At the transition-state theory on ωB97M-V//r2SCAN+rVV10 level, the reaction Cl* + MoO2Cl2 → MoO2Cl3* (bound by one of its O in the place of that Cl) on HfO2(-111) (monoclinic, chlorinated, terminal Cl 2.3/nm², bridging Cl 6.9/nm²) (1.31 nm² surface unit cell, gas-phase pressure of 10 Pa) (remark: r2SCAN+rVV10 missed its lab check on sticking probabilities; includes the strain of a crowded layer; the product can fall back, so it assumes a further step that takes 1 s) shows a log10 of the net rate per site in s⁻¹, ignoring competing reactions (150 °C) of -10.5, a log10 of the net rate per site in s⁻¹, ignoring competing reactions (250 °C) of -11.1, a log10 of the net rate per site in s⁻¹, ignoring competing reactions (350 °C) of -11.4 and a log10 of the net rate per site in s⁻¹, ignoring competing reactions (450 °C) of -11.7.
At the transition-state theory on rev-vdW-DF2//r2SCAN+rVV10 level, the reaction F* + Hf(NEtMe)4 → NEtMe* + HfF(NEtMe)3 (Hf(NEtMe)4 = tetrakis(ethylmethylamido)hafnium) on amorphous Si3N4 bearing 4.3 fluorine atoms and 4.3 NH groups per square nanometer (1.16 nm² surface unit cell, gas-phase pressure of 10 Pa) (remark: this method missed its lab check on sticking probabilities; crowded by its periodic images; its edge-sharing tetrahedra may be unusually reactive; one patch of a glass that a learned potential made; the slab has a lower form; with estimated vibrations) shows a log10 of the net rate per site in s⁻¹, ignoring competing reactions (150 °C) of -5.0, a log10 of the net rate per site in s⁻¹, ignoring competing reactions (250 °C) of -5.1, a log10 of the net rate per site in s⁻¹, ignoring competing reactions (350 °C) of -5.1 and a log10 of the net rate per site in s⁻¹, ignoring competing reactions (450 °C) of -5.1.
According to transition-state theory on optB88-vdW//r2SCAN+rVV10, the reaction MoCl5 → MoCl4(Cl)* + Cl* (in which the surface's Si-Cl bond parts, with what it took from the surface in brackets) on Si(100)-(2×1) with two Cl per dimer, one on each dimer atom (1.18 nm² surface unit cell, gas-phase pressure of 10 Pa) (remark: r2SCAN+rVV10 missed its lab check on sticking probabilities) has a Arrhenius activation energy of the reaction from the adsorbed state (250 °C) of 0.72 eV, a log10 of the rate constant of the reaction from the adsorbed state in s⁻¹ (250 °C) of 4.2, a log10 of the reverse rate constant in s⁻¹ (250 °C) of 4.9 and a log10 of the forward rate per site in s⁻¹, ignoring the reverse reaction (250 °C) of -4.3.
According to optB88-vdW//r2SCAN+rVV10, the reaction CoCp(CO)2 → Co(C5H5)(CO)* + CO (CoCp(CO)2 = dicarbonyl(cyclopentadienyl)cobalt) at a full inhibitor layer of acetic acid (bound by AcOH + OH* → C2H3O2* + H2O; 0.7 per nm²) on methylated a-SiO2 (SiOCH model) with 2.8 Si-CH3 and 1.4 OH per nm² (1.45 nm² periodic slab model) (remark: not checked against measurements; one patch of a glass that a learned potential made; the slab may have a lower form) has a transition-state energy (relative to the separated reactants) of 1.27 eV, an activation barrier (from the adsorbed state) of 2.20 eV, a shift of the transition-state energy by the inhibitor (inhibited less uninhibited surface, each at its best site) of 0.25 eV, a reaction energy (from the separated reactants to the adsorbed products) of 1.10 eV and a reaction energy (from the separated reactants to the separated products) of 1.43 eV.
At the optB88-vdW//r2SCAN+rVV10 level, H2 adsorbed on Cu2O(100) with 5.6 bridging OH per nm² (a model of copper's native oxide), carrying the product of Ru(C6H6)(chd) → C12H13Ru* + H* (by C-H scission, and then H2O leaves to the gas, taking the surface's OH with it) (1.43 nm² cell) (remark: not checked against measurements; the precursor's own reaction is doubtful) shows a molecular adsorption energy (negative if bound) of -0.12 eV.
At the r2SCAN+rVV10 level, the reaction [C4H9S]* + MoCl5 → Cl* + [C4H9S]MoCl4 at a full inhibitor layer of butanethiol (bound by BuSH → C4H9S* + ½ H2; 5.9 per nm²) on Cu (100), bare (1.01 nm² periodic slab model) (remark: not checked against measurements; includes a rearrangement of the surface; other bonds change too) shows a reaction energy (from the separated reactants to the adsorbed products) of -0.94 eV.
According to RPBE//r2SCAN+rVV10, the reaction O-H* + MoO2Br2 → O-MoO2Br* + HBr on disordered RuO2 adlayer on Ru(0001) with surface OH coverage of 3.8 per nm² (model of native RuOx on Ru) (1.57 nm² periodic slab model) (remark: r2SCAN+rVV10 missed its lab check on barriers; its electronic state is in doubt; one patch of a glass that a learned potential made) has a transition-state energy (relative to the separated reactants) of 0.81 eV.
At the transition-state theory on rev-vdW-DF2//r2SCAN+rVV10 level, MoCl5 adsorbed on a full inhibitor layer of butanethiol (bound by BuSH → C4H9S* + ½ H2; 6.1 per nm²), less one molecule per cell, on W (110), bare (1.48 nm² surface unit cell, gas-phase pressure of 10 Pa) (remark: not checked against measurements; it binds more strongly between the inhibitors; the adsorbed precursor is ionized, so this holds only at about one per cell; the reference layer relaxed to a lower form; with estimated vibrations) shows a log10 of the equilibrium fractional coverage by the intact molecule, ignoring reactions (400 °C) of -0.8.
According to transition-state theory on rev-vdW-DF2//r2SCAN+rVV10, the reaction Ru(chd)(CO)3 → Ru(chd)(CO)2* + CO* (Ru(chd)(CO)3 = tricarbonyl(1,3-cyclohexadiene)ruthenium) on Pt (111), bare (1.07 nm² surface unit cell, gas-phase pressure of 10 Pa) (remark: this method missed its lab check on sticking probabilities; a higher saddle may lie on the way; an unconfirmed saddle; from a constrained structure, not a true saddle; its electronic state is in doubt; the adsorbed molecule has a nearly broken bond) has a Arrhenius activation energy of the reaction from the adsorbed state (250 °C) of 0.12 eV and a log10 of the rate constant of the reaction from the adsorbed state in s⁻¹ (250 °C) of 11.7.
According to r2SCAN+rVV10, the reaction MoCl5 → MoCl4* + Cl* at a full inhibitor layer of butanoic acid (bound by nPrCOOH → C4H7O2* + ½ H2; 5.6 per nm²) on TiN (100), bare (1.78 nm² periodic slab model) (remark: not checked against measurements; an unconfirmed saddle; the adsorbed precursor is ionized, so this holds only at about one per cell) has an activation barrier (from the adsorbed state) of 2.31 eV.
According to optB88-vdW//r2SCAN+rVV10, the reaction HfCp(NMe2)3 → Hf(C5H5)(NMe2)2* + NMe2* (HfCp(NMe2)3 = (cyclopentadienyl)tris(dimethylamido)hafnium) at a full inhibitor layer of octylphosphonic acid (bound by OctPO3H2 → PC8H18O3* + ½ H2; 5.7 per nm²) on bare Ru(0001) (1.57 nm² cell) (remark: not checked against measurements; a surface atom is drawn up, over an unknown barrier; from a constrained structure, not a true saddle) has a transition-state energy (relative to the separated reactants) of 9.45 eV, an activation barrier (from the adsorbed state) of 10.14 eV and a shift of the transition-state energy by the inhibitor (inhibited less uninhibited surface, each at its best site) of 11.16 eV.
According to r2SCAN+rVV10, the reaction MoF6 → MoF5* + F* on hydroxylated wurtzite ZnO(0001) (5.6 bridging OH/nm²) (1.08 nm² periodic slab model) (remark: other bonds change too; the polar slab has an unscreened field) has a length of the new Mo-O bond in the product of 1.73 Å and a length of the new F-Zn bond in the product of 2.11 Å.